Calculations on N_O (site 3 of 3) in ordered Mg0.4Zn0.6O [Imm2] (10% N doping) with HSE06+D4 (remark: doubtful) yield a calculated maximum bandgap in the neighbourhood of the Fermi energy of 1.319 eV, a total spin magnetic moment of the cell of 1 μB and a largest local spin magnetic moment μ_spin of 0.607 μB. In experiments on Mg0.4Zn0.6O (alloy, wurtzite, P63mc), the optical gap is 4.35 eV (film, 298 K, direct-gap plot, excitonic edge, barrier layer, optical transmittance). Calculations on ordered Sc0.75Al0.25N [P-43m] with revTPSS yield a calculated maximum bandgap in the neighbourhood of the Fermi energy of 2.424 eV and a calculated electronic gap between occupied and empty levels of 2.424 eV. Calculations on Al_Si (site 1 of 2) in ordered Ge0.5Si2.5N4 [I-4] (1/10 substitution) with GGA-PBEsol yield a calculated maximum bandgap in the neighbourhood of the Fermi energy of 3.477 eV and a calculated electronic gap between occupied and empty levels of 0.000 eV. Calculations on Mg2CdZnO4 [P4/mmm] with rSCAN yield a calculated maximum bandgap in the neighbourhood of the Fermi energy of 0.835 eV and a calculated electronic gap between occupied and empty levels of 0.835 eV. Calculations on Al2GaIn2P5 [R3m] with HSE06+D4 yield a calculated maximum bandgap in the neighbourhood of the Fermi energy of 1.945 eV and a calculated electronic gap between occupied and empty levels of 1.945 eV. Calculations on As substituting for Se in Cd2SeTe [R3m] (1 in 7) with GGA-PBEsol yield a calculated maximum bandgap in the neighbourhood of the Fermi energy of 0.262 eV and a calculated electronic gap between occupied and empty levels of 0.000 eV. With revPBE, we obtain for monoclinic O4WZn a calculated maximum bandgap in the neighbourhood of the Fermi energy of 2.844 eV and a calculated electronic gap between occupied and empty levels of 2.844 eV. With GGA-PBE, we obtain for Si_B (next to 3 As and 1 Sb) in AsB2Sb [R3m] (1/14 substitution) (remark: doubtful: the k-points may have missed a band edge, or a crossing of bands) a calculated maximum bandgap in the neighbourhood of the Fermi energy of 0.783 eV and a calculated electronic gap between occupied and empty levels of 0.000 eV.